Calculated properties

r2SCAN-D4//ωB97X-D3(BJ) run on gas-phase dissociation SeCl(OiPr) → SeCl + OiPr (remark: not checked against measurements) finished: D_0 = 2.28 eV
PBE0-D3(BJ)//ωB97X-D3(BJ) run on the gas-phase dissociation InMe(PH3) → InMe + PH3 (remark: not checked against measurements) finished: D_0 = 0.17 eV
r2SCAN-D4//ωB97X-D3(BJ) run on dissociation of gaseous PO(OH)2 into PO(OH) and OH (remark: not checked against measurements) finished: D_0 = 2.59 eV
ωB97M-V//ωB97X-D3(BJ) run on gas-phase dissociation iPr-fmd → (CH3)2CHNCNCH(CH3)2 + H, parent molecule: the neutral radical of the N,N'-diisopropylformamidinato ligand (remark: not checked against measurements) finished: D_0 = 1.45 eV
B2GP-PLYP-D3(BJ)//ωB97X-D3(BJ) run on cleavage of the Cu(C2H4)–Cl bond in gas-phase CuCl(C2H4) (remark: not checked against measurements) finished: D_0 = 5.18 eV
PBE0-D3(BJ)//ωB97X-D3(BJ) run on cleavage of the MoSF2–F bond in gas-phase MoSF3 (remark: not checked against measurements) finished: D_0 = 4.53 eV
PBE0-D3(BJ)//ωB97X-D3(BJ) run on cleavage of the GeClBr2–Br bond in gas-phase GeClBr3 (remark: not checked against measurements) finished: D_0 = 3.06 eV
ωB97M-V//ωB97X-D3(BJ) run on gas-phase dissociation SnMe3(O2CH) → SnMe2(O2CH) + CH3 (remark: not checked against measurements) finished: D_0 = 3.00 eV